Calculated properties

BiS₂ (C2/m), neutral missing S atom, in the sulfur-rich limit by r2SCAN+rVV10 -> energy of formation 0.67 eV
Tl₂HfSe₃ (P2₁/m), neutral missing Se atom, in the selenium-rich limit by r2SCAN+rVV10 -> energy of formation 2.92 eV
CdZn₂Te₃ (Cc), neutral missing Cd atom, in the cadmium-rich limit by r2SCAN+rVV10 -> energy of formation 2.55 eV
calcite-type ScBO3 (R-3c), neutral Sc vacancy, Sc-rich by r²SCAN -> energy of formation 15.57 eV
V₂GeC (P6₃/mmc), neutral missing C atom, in the carbon-rich limit by r²SCAN -> energy of formation 2.11 eV
Ti3VO8 (C222), neutral V vacancy, V-rich by r2SCAN+U -> energy of formation 5.91 eV
Ruddlesden–Popper Ba₃Sn₂O₇, neutral missing O atom, in the oxygen-rich limit by r²SCAN -> energy of formation 4.49 eV
CuO (P4₂/mmc), neutral missing O atom, in the oxygen-rich limit by r²SCAN -> energy of formation 2.72 eV
Ti3CuN (Cmcm), neutral N vacancy, N-rich by r²SCAN -> energy of formation 4.90 eV
Ti₇VN₈ (Fm3̄m), neutral missing N atom, in the nitrogen-rich limit by GGA-PBEsol -> energy of formation 2.46 eV
Sr₂NbO₄ (I4/mmm), neutral missing O atom, in the oxygen-rich limit by r²SCAN -> energy of formation 6.10 eV
RbLaW₂O₈ (C2/m), neutral missing W atom, in the tungsten-rich limit by r²SCAN -> energy of formation 13.15 eV
YInS2 (R-3m), neutral In vacancy, In-rich by r2SCAN+rVV10 -> energy of formation 0.28 eV
defect spinel Zn₂Ti₃O₈, neutral missing O atom, in the oxygen-rich limit by r²SCAN -> energy of formation 5.31 eV
Al2BiAs (I-42d), neutral Al vacancy, Al-rich by r2SCAN+rVV10 -> energy of formation 2.83 eV
Pu₅Ir₃ (I4/mcm), neutral missing Ir atom, in the iridium-rich limit by r²SCAN -> energy of formation 2.30 eV